First-principles data

* intermetallic Ag2Zn3 [P-3m1]: PET-MAD-S 1.6 (machine-learned potential) energy of formation 0.0 eV/atom
* Ga6AlSb7 (gallium aluminum antimonide) [R3m]: r2SCAN+D4 (remark: doubtful: it includes the strain energy of another functional's geometry) energy of formation -0.2 eV/atom
* Y2RuTe (yttrium ruthenium telluride) [R-3m]: SevenNet-0 (machine-learned potential) energy of formation -0.7 eV/atom
* Sc2Ga3N5 (scandium gallium nitride) [Imm2]: r2SCAN+rVV10 energy of formation -1.1 eV/atom
* rock-salt AlN: r2SCAN energy of formation -1.5 eV/atom; vs measured: AlN (P63mc): formation enthalpy = -318 kJ/mol, or -1.648 eV/atom (298.15 K)
* Ag2Cs2HfSSe3 [P1]: PBEsol energy of formation -1.0 eV/atom
* Br3Cl3RbScZn [P1]: r2SCAN energy of formation -1.9 eV/atom
* BaWO4 (barium tungsten oxide) [I41/amd]: LDA energy of formation -2.9 eV/atom; vs measured: BaWO4 (I41/a): formation enthalpy = -407.7 kcal/mol (298 K)
* Cu2In4PSbTe4 [C222]: PET-MAD-S 1.6 (machine-learned potential) energy of formation -0.3 eV/atom
* CdPb2Se2Te [P-3m1]: r2SCAN-L energy of formation -0.6 eV/atom
* MgCu2O4 (magnesium copper oxide) [Pmna]: PBEsol energy of formation -1.1 eV/atom
* CaHO2V [P4/mmm]: RPA@r2SCAN (remark: not the ground state; doubtful) energy of formation -2.1 eV/atom
* V4Au3 [P6/mmm]: HSE06 energy of formation 0.3 eV/atom
* CuAlO2 (copper aluminum oxide) [R-3m]: WC energy of formation -1.8 eV/atom
* FeNi2Te3 (iron nickel telluride) [R-3c]: LDA (remark: doubtful: it includes the strain energy of another functional's geometry) energy of formation -0.1 eV/atom
* Pt3SSe4Te [P1]: rVV10 energy of formation -0.4 eV/atom